First-principles data

Formula  Space group  Theory  V/N [Å³ per atom]
Ge2Te3  P1, No. 1  r²SCAN  31.4